Simulation summary

crystal  symmetry  system  theory  remark  result  experiment
BaW3Se3  P63/m  -  DFT (PBEsol)  -  atomic volume 21.9 Å³/atom  -
Nb5SiAs2  I4/mcm  (101) surface, 11.4 Å film  DFT (PBEsol)  -  E_vac − EF 4.03 eV  -
HfZr2S3Se3  R3, No. 146  -  HSE06+D3  -  calculated energy gap 1.35 eV  -
rhombohedral BiAlO3  R3c  V substituting for Al, 7.14% V  HSE06 hybrid DFT  doubtful: the k-points may have missed a band edge, or a crossing of bands  calculated maximum bandgap in the neighbourhood of the Fermi energy 3.155 eV; calculated E_gap (HOMO-LUMO) 3.155 eV  -
Sc2TiAs3  I4/mmm  (110) surface, 10.6 Å film  WC  -  E_vac − EF 3.90 eV  -
KBrF6  R-3m  Cs substituting for K, 1 in 8  HSE06 hybrid DFT  -  calculated maximum bandgap in the neighbourhood of the Fermi energy 5.278 eV; calculated E_gap (HOMO-LUMO) 5.278 eV  -
Pd9Ag2Sn  P4/mmm, No. 123  -  r2SCAN meta-GGA  -  lattice parameter a 4.022 angstrom; c 11.59 angstrom  -
MoGeO4  I41md  (110) surface, 6.8 Å film  r2SCAN meta-GGA  -  γ_surf 1.34 J/m2  -
TiMoSe4  -  isolated sheet  r2SCAN+rVV10  -  mean density of states in a window of roughly ±0.4 eV centred on EF 0.542 states/eV per atom  -
In5Al2N2P5  Imm2  neutral H interstitial, 28-atom cell, from the pure elements  SevenNet-l3i5 (machine-learned potential)  -  formation energy 0.68 eV  -
rhombohedral Bi2Se3  -  Sc_Bi center, 12.5% Sc substitution  DD-r2SCANH+SOC  -  calculated maximum bandgap in the neighbourhood of the Fermi energy 0.631 eV; calculated E_gap (HOMO-LUMO) 0.631 eV  undoped Bi2Se3 (tetradymite, R-3m): band gap 0.27 eV (298 K)
RbTl3La2In2O8  C2/m, No. 12  -  r2SCAN meta-GGA  -  E_form -1.97 eV atom⁻¹  -
Hf2WIrO8  Cmm2, No. 35  W_Hf[0] center (site 1 of 2), supercell of 24 atoms  r2SCAN meta-GGA  -  average nearest-neighbor outward relaxation at the defect site -0.111 angstrom; largest host-atom relaxation distance 0.155 angstrom  -
Rb2Mn3S4  C2/m, No. 12  Mn_i[0] center, supercell of 36 atoms  HSE06 hybrid DFT  not the ground state  calculated maximum bandgap in the neighbourhood of the Fermi energy 1.141 eV; calculated E_gap (HOMO-LUMO) 0.452 eV; total spin magnetic moment of the cell 63 μ_B; maximum spin magnetic moment on a single atom 4.441 μ_B  -
TiAl3N4  I4/mmm, No. 139  V_N[0] center (next to 5 Al and 1 Ti), supercell of 40 atoms  r2SCAN meta-GGA  -  average nearest-neighbor outward relaxation at the defect site -0.021 angstrom; largest host-atom relaxation distance 0.270 angstrom  -
Cu2Bi2O2SSe  P4mm, No. 99  isolated sheet, 3-layer slab  PBEsol+D3(BJ)  doubtful  E_vac − EF 6.08 eV  -